First-principles data

| Crystal | Space group | Case | Theory | Remark | Result | measured |
|---|---|---|---|---|---|---|
| tetragonal Fe2As(001) | #129 | slab thickness = 11.6 Å | r²SCAN | doubtful | work function 4.25 eV | - |
| rhombohedral InGaSSe | #160 | 2D slab, number of layers: 1 | PBE0@PBE | - | ionization potential 6.78 eV | - |
| hexagonal diamond Si(11-20) | #194 | slab thickness 9.6 Å, H-passivated | PW91 | - | electron affinity 3.46 eV | - |
| monoclinic Bi3SbTe6 | #8 | 2D slab, 2-layer | HSE06 | - | computed band gap 0.80 eV | - |
| monoclinic HfGe2SiO8 | #3 | neutral Ge monovacancy (site 1 of 2), 24-atom supercell | HSE03 | - | computed widest gap near the Fermi level 3.177 eV; computed gap between filled and empty levels 0.576 eV; net spin moment of the cell 4 μB; largest spin moment on one atom 0.687 μB | - |
| tetragonal ReNCl4 | #79 | S replacing N, site fraction 1/4 | rev-vdW-DF2 | - | net spin moment of the cell 1 μB; largest spin moment on one atom 0.310 μB | - |
| Cs2AgBiCl6 double perovskite | - | - | PBE | - | lattice constant a 10.94 Å | a = 10.777 Å (double perovskite) |
| RuCoNiPdSi8 | R3m | - | r²SCAN | - | energy of formation -0.32 eV per atom | - |